DFT results

1. normal-density amorphous SiO2 prepared by bond switching with a single Li interstitial, q = +1 e, averaged over the simulation cells: RPA on r²SCAN's orbitals (remark: not checked against measurements; the glass is a bond-switching model; from 1 of 2 cells) change from r2SCAN in the barrier to migrate 10 Å from its lowest site 0.03 eV
2. the gas-phase dissociative ionization e⁻ + 2-C4F6 → CF3CC⁺ (rearranged) + CF3 + 2 e⁻, parent molecule: hexafluoro-2-butyne: CCSD(T)//ωB97X-D3(BJ) thermochemical threshold energy at 0 K 15.47 eV
3. clean (0001) surface of ruthenium in comparison with amorphous SiO2 bearing 4.1 OH per square nanometer, initial uptake of tricarbonyl(trimethylenemethane)ruthenium after the inhibitor (dimethylamino)trimethylsilane (100 Pa; a full layer wherever it stays), p_precursor = 10 Pa: transition-state theory on r²SCAN+rVV10 (no better than guessing on published processes) (remark: this method missed its lab check on sticking probabilities; first steps on ideal surfaces, not a film's selectivity; one patch of a glass that a learned potential made; the limits are for a further step that takes 1 s or no time; the reference surface relaxed to a lower form; the slab has a lower form; this approach missed its lab check on selectivity; uptake on Ru(0001) is rough; uptake on SiO2 is rough) lower limit of log10 of the uptake rate on Ru(0001) over that on SiO2 (150 °C) 19.2, lower limit of log10 of the uptake rate on Ru(0001) over that on SiO2 (250 °C) 15.5, upper limit of log10 of the uptake rate on Ru(0001) over that on SiO2 (150 °C) 22.8, upper limit of log10 of the uptake rate on Ru(0001) over that on SiO2 (250 °C) 20.4
4. monoclinic HfO2 (space group P21/c), W–vacancy complex (WHf–VHf), charge -2, atom: O with 1 W at 1.77 Å and 1 Hf at 2.13 Å, 1.8 Å from the defect: DFT-r2SCAN Bader charge of O (ground state) -1.01 e, change in the Bader charge of O (from the perfect crystal) 0.28 e
5. amorphous InGaZnO4 quenched at 3 K/ps, O atom (neighbours Ga at 2.00 Å (which has 5 O), Zn at 2.10 Å (4 O), In at 2.14 Å (5 O), In at 2.43 Å (6 O); 1.91 Å from the defect) at an O vacancy (charge +2; the missing O was bonded to 2 In and 2 Ga; nearest metals Ga at 2.0 Å, Ga at 2.3 Å, In at 2.5 Å, In at 2.5 Å and Ga at 3.0 Å): LAK ΔSCF on r²SCAN geometries (remark: not checked against measurements; a learned potential made the glass; without the cell's charged background, about 0.2 eV higher per unit of positive charge) core-level O 1s binding-energy shift (relative to its element's mean in the defect-free film) 0.33 eV
6. amorphous In-Ga-Zn oxide (In:Ga:Zn = 1:3:2), O atom (bonded to 2 Ga and 1 Zn; 3.71 Å from the defect) at interstitial H (charge -1; as H on metal; nearest metals Zn at 1.6 Å, Ga at 1.8 Å, Zn at 2.8 Å, Zn at 2.9 Å and Ga at 2.9 Å): LAK on r²SCAN geometries (remark: such values missed their lab check; a learned potential made the glass; usually not the lowest form at this charge) quadrupole coupling C_Q of ¹⁷O 5.53 MHz
7. orthorhombic GeSe, Ge-site P (PGe), each chemical potential set to the energy per atom of the pure element: rev-vdW-DF2 with HSE06 band edges (remark: not checked against measurements) formation energy with Fermi level in mid gap 1.08 eV, most stable charge with Fermi level in mid gap 1 e
8. polar orthorhombic (Pca21) Hf0.5Zr0.5O2 with La on 6.25% of the cation sites and compensating vacancies on 1.56% of the O sites, (001) film at 0% biaxial strain, one quasi-random Hf15Zr15La2O63 cell: r²SCAN+rVV10 (remark: not checked against measurements) mean static permittivity (at fixed strain) 23.8, static permittivity normal to the film (at fixed strain) 25.6, mean optical permittivity 4.86, static permittivity along the long axis a (at fixed strain) 21.0, static permittivity along b (at fixed strain) 24.8, static permittivity along the polar axis c (at fixed strain) 25.6